formula, space group, system, functional, remark, static relative permittivity, experiment
Li3AgCl4, "I-42m, no. 121", -, PBEsol, -, 5.0, -
TlScF6, "R-3, no. 148", +3.6% axial strain along [0001] at fixed cross-section, r2SCAN, -, 8.1, -
PbZn3TeSSe2, "Cm, no. 8", -, PBEsol, -, 14.9, -
SrSnO3, "Imma, no. 74", applied [010]–[100] shear of +0.75%, r2SCAN, -, 17.1, "unstrained SrSnO3 (perovskite, Pnma): static permittivity 18 (ceramic, 293 K, at 1 MHz)"
Mg2CdS2Se, "Cmc2_1, no. 36", -, r2SCAN, -, 7.4, -
AuBiW2O8, "I-4, no. 82", -, r2SCAN, -, 47.5, -
Ta2O5, "C2/m, no. 12", "+2% (100) biaxial strain, out-of-plane dimension fixed", PBEsol, -, 16.0, unstrained Ta2O5 (amorphous): static permittivity 25
Ga2AlN3, "I-4m2, no. 119", -0.75% (110) biaxial strain, PBEsol, -, 9.6, -
Mg2CdZnO4, "P3m1, no. 156", -, PBEsol, doubtful, 8.3, -
Sr2ZnTe2F2, "P-4m2, no. 115", -, PBEsol, -, 12.6, -
Li2ZnGeTe4, "I-42m, no. 121", -, r2SCAN, doubtful, 9.6, -
KBeSb, P-6m2, -, PBEsol, doubtful, 10.4, -